With a mean-field microkinetic model on RPBE//rev-vdW-DF2 (worse than guessing on published processes), we obtain for thermal ALD of PtSi on Si-terminated PtSi(011) (axes b < a < c) from Pt(CH3)3Cp, then SiH3CH3 (doses: 10 Pa for 2 s then 100 Pa for 10 s, with 5 s purges) (remark: this model missed its lab check; the model has no sink for the precursor's carbon, so any that stays limits growth; saturation is unsure, as dense layers rebuild the surface; no growth of PtSi; that may be false, as this functional puts deposition too far uphill) a net GPC (Pt, 100 °C) of 0.00 atoms/nm², a net GPC (Si, 100 °C) of 0.00 atoms/nm², a net GPC (Pt, 200 °C) of 0.00 atoms/nm², a net GPC (Si, 200 °C) of 0.00 atoms/nm², a net GPC (Pt, 400 °C) of 0.00 atoms/nm² and a net GPC (Si, 400 °C) of 0.00 atoms/nm².